First-principles data

## MoOCl4 on the mono-H-terminated diamond(100)-(2×1) surface, one H per dimer atom, coverage 0.99 per nm², intact
r²SCAN+rVV10 results
remark: the gap nearly closes, so it's sensitive to the cell and method
nonlocal dispersion term of the adsorption energy: -0.42 eV
zero-point energy change on adsorption: 0.00 eV
highest harmonic wavenumber of the adsorbate: 1061 cm-1

## XeF2 on an otherwise clean Ti(0001) surface, coverage 0.84 per nm², reacted: split into Xe (unbound) and 2 × F (on Ti), 2 Xe-F bonds opened
r²SCAN+rVV10 results
remark: the slab's magnetism is unchecked; the slab's magnetism is probably much exaggerated
nonlocal dispersion term of the adsorption energy: -0.24 eV

## F2 adsorbed on Si0.5Ge0.5(100)-(2×1), with one H on each dimer atom, coverage 0.82 per nm², reacted: split into 2 × F (on Si), 1 F-F bond opened
r²SCAN+rVV10 results
remark: one random arrangement of the alloy
nonlocal dispersion term of the adsorption energy: -0.10 eV

## GeH4 on an otherwise clean Co(0001) surface, coverage 1.19 per nm², reacted: split into GeH (on Co) and 3 × H (on Co), 3 Ge-H bonds opened
r²SCAN+rVV10 results
nonlocal dispersion term of the adsorption energy: -0.34 eV

## ClF on an otherwise clean Cu(111) surface, coverage 1.14 per nm², reacted: split into F (on Cu) and Cl (on Cu), 1 Cl-F bond opened
r²SCAN+rVV10 results
nonlocal dispersion term of the adsorption energy: -0.23 eV

## ClF3 on a clean silicon (100) surface, p(2×2) reconstruction with asymmetric (buckled) dimers, coverage 0.85 per nm², reacted: split into Cl (on Si) and 3 × F (on Si), 3 Cl-F bonds opened
r²SCAN+rVV10 results
nonlocal dispersion term of the adsorption energy: -0.13 eV

## HF adsorbed on bare ZrN(100), coverage 0.73 per nm², reacted: split into F (on Zr) and H (on Zr), 1 F-H bond opened
r²SCAN+rVV10 results
remark: the program warned about an electronic state
nonlocal dispersion term of the adsorption energy: -0.03 eV

## HF/IrO2(110), clean surface, coverage 0.83 per nm², reacted: split into F (on Ir) and H (on O), 1 F-H bond opened
r²SCAN+rVV10 results
remark: the thin slab distorts
nonlocal dispersion term of the adsorption energy: -0.12 eV

## atomic H adsorbed on hydroxylated hexagonal La2O3(0001), with 10.0 OH per nm², coverage 0.83 per nm²
r²SCAN+rVV10 results
remark: a self-trapped state could be lower; distant slab atoms move, so it may depend on the cell's size; one of several forms of this termination; the surface is metastable, as it has a lower form
nonlocal dispersion term of the adsorption energy: -0.12 eV
zero-point energy change on adsorption: 0.31 eV
highest harmonic wavenumber of the adsorbate: 2766 cm-1

## InMe3 adsorbed on bare Ru(0001), coverage 0.99 per nm², reacted: split into InCH3 (on Ru) and 2 × CH3 (on Ru), 2 In-C bonds opened
r²SCAN+rVV10 results
nonlocal dispersion term of the adsorption energy: -0.72 eV

## F2 on an otherwise clean Ir(111) surface, coverage 0.98 per nm², reacted: split into 2 × F (on Ir), 1 F-F bond opened
r²SCAN+rVV10 results
nonlocal dispersion term of the adsorption energy: -0.16 eV

## SnCl4 on an otherwise clean Mo(110) surface, coverage 0.89 per nm², reacted: split into Sn (on Mo) and 4 × Cl (on Mo), 4 Sn-Cl bonds opened
r²SCAN+rVV10 results
nonlocal dispersion term of the adsorption energy: -0.87 eV

## SiH2I2 adsorbed on bare θ-TaN(0001), ending in Ta, coverage 1.12 per nm², reacted: split into SiH2 (on Ta) and 2 × I (on Ta), 2 I-Si bonds opened
r²SCAN+rVV10 results
remark: the surface is metastable, as it has a lower form
nonlocal dispersion term of the adsorption energy: -0.76 eV